DFT results

Q: What does rSCAN give for Se_{S} (3-fold site) in Chevrel-phase Mo₆TlS₈ (1 in 16) (remark: doubtful: it includes the strain energy of another functional's geometry)?
A: The ΔE_sub is 0.55 eV.

Task: estimate the r2SCAN meta-GGA result for Cd substituting for Mg (6-fold site) in Mg2Mo3O8 (P63mc) (1 in 4) (remark: doubtful: a label or description may not fit the structure that was computed).
Answer: ΔE_sub 3.43 eV

Q: What does BLYP give for Fe_{Ir} in Ba-Ir-In compound BaIr₂In₉ (P6/mmm) (1 in 4) (remark: doubtful: it includes the strain energy of another functional's geometry)?
A: The ΔE_sub is 1.26 eV.

Task: estimate the DFT-LDA result for Pd_{Al} in V₂AlC MAX phase (1 in 8) (remark: doubtful: it includes the strain energy of another functional's geometry).
Answer: ΔE_sub 0.30 eV

Q: What does r2SCAN+D3(BJ)-ATM give for Hf_{Ga} (site 1 of 2) in ε-GaSe (1 in 16)?
A: The ΔE_sub is 1.01 eV.

Q: What does PET-OMat-S (machine-learned potential) give for As_{Pd} in C11b Ti₂Pd (1 in 9)?
A: The ΔE_sub is -0.33 eV.

Task: estimate the GGA-PBEsol result for Li substituting for Zn (site 5 of 5) in Mg2Zn5S7 (R3m) (1 in 15).
Answer: ΔE_sub 0.61 eV

Q: What does r2SCAN meta-GGA give for Ag_{Pb} (site 2 of 3) in lead cadmium telluride (Pb₆CdTe₇) (I4/mmm) (1 in 12)?
A: The ΔE_sub is 1.60 eV.